With M08-HX, we obtain for Sr3Sc2O5S in P4/mmm (+2.25% biaxial strain in the (001) plane, other dimensions held) a calculated smallest direct gap of 6.590 eV.
Calculations on Mg2Cd3S3Se2 in R3m with r²SCAN yield a volume of 25.7 Å³ per atom.
Calculations on Ta2Al in I4/mmm with PET-MAD-S 1.6 (machine-learned potential) yield a lowest optical phonon at the zone centre (negative if imaginary) of 135.6 cm⁻¹.
With r2SCAN+D3(BJ), we obtain for silicon monophosphide in R-3m (at 3 GPa) a lowest optical phonon at the zone centre (negative if imaginary) of 116.4 cm⁻¹.